Formula	Space group	measured	Theory	Formation energy [eV/atom]
As1 Co1 Mn2 N1	I4/mcm, tetragonal	-	r2SCAN	-0.27
ferric orthophosphate	C2, monoclinic	FePO4 (phase not stated): formation enthalpy = -299.6 kcal/mol (298 K)	r2SCAN+U	-2.16